At the r2SCAN+rVV10 level, a short-circuited Mo(110)/wurtzite Al₀.₆₇Sc₀.₃₃N(0001)/Mo(110) capacitor (8 cation planes thick, ordered alloy with zigzag chains of the rarer cation, bcc Mo strained to fit the film, abrupt single-domain model, with 1/3 N removed for each outermost cation at its top interface) (remark: not checked against measurements) shows a shift in the average of the top and bottom electron barriers on switching the polarization from down to up of -0.09 eV, a ΔE (Pup state minus P_down state) of 0.44 J m-2 and a top-electrode voltage at which both polarization states are equally stable (to first order) of -0.20 V. At the LDA on r2SCAN+rVV10 geometries level, (001)-oriented polar orthorhombic HfO₂ (space group Pca2_1) between short-circuited (110)-oriented tungsten electrodes (8 cation planes thick, bcc W strained to fit the film, abrupt single-domain model, polarization counted from cubic fluorite, with 1/2 O added for each outermost cation at its top interface) (remark: not checked against measurements) shows a shift in the average of the top and bottom electron barriers on switching the polarization from down to up of -0.15 eV and a ΔE (Pup state minus P_down state) of -0.09 J m-2. At the PBEsol on r2SCAN+rVV10 geometries level, the TiN/o-HfO₂/TiN stack in short circuit ((001)-oriented Pca2_1 film, Ti-terminated (111) electrodes) (8 cation planes thick, rock-salt TiN strained to fit the film, abrupt single-domain model, polarization counted from cubic fluorite, with 1/2 O removed and 1/2 F added for each outermost cation at its top interface) (remark: not checked against measurements) shows a shift in the average of the top and bottom electron barriers on switching the polarization from down to up of -0.25 eV and a ΔE (Pup state minus P_down state) of -0.20 J m-2. At the r2SCAN+rVV10 level, a shorted capacitor of wurtzite Al0.67Sc0.33N (0001) between Pt(111) electrodes (8 cation planes thick, ordered alloy with zigzag chains of the rarer cation, fcc Pt strained to fit the film, abrupt single-domain model, with Nb in place of the metal of the electrode's first plane at its top interface) (remark: not checked against measurements; an electrode reconstructed) shows a shift in the average of the top and bottom electron barriers on switching the polarization from down to up of 0.21 eV, a ΔE (Pup state minus P_down state) of 2.58 J m-2 and a top-electrode voltage at which both polarization states are equally stable (to first order) of -1.16 V.